1. aqueous [Ce(H3SiO4)2(H2O)6]⁺ ion, square antiprismatic, doublet, ligand bound by 2 O, protonated at O ×6; ligand, in any protonation state: silicate: B3LYP-D4/C-PCM with 12 explicit outer waters average Ce–O(ligand) bond length 2.349 angstrom, mean bond length ⟨Ce–O_w⟩ 2.664 angstrom, n_HB donated to outer-shell waters 14, no. of H-bonds accepted from outer H₂O 7